Task: estimate the r²SCAN+rVV10 result for body-centered tetragonal indium (101)/tetragonal PaAs2 (001).
Answer: work of separation W_sep 0.972 J/m^2, shortest film–substrate distance 2.86 angstrom and work function of In minus that of PaAs2 -0.620 eV